DFT results

Ti2O3 in P-4m2 by DFT-PBEsol => formation energy per atom -3.00 eV/atom [lab value: Ti2O3 (β, R-3c): formation enthalpy -1520.9 kJ/mol (298 K)]
GdF3 in Fm-3m by DFT (r2SCAN) => D_calc 8.10 g/cc, energy above the lowest-energy combination of other phases 245 meV/atom, cohesive energy (E_coh) 5.83 eV/atom [lab value: GdF3 (Pnma): density 7.05 g/cm³]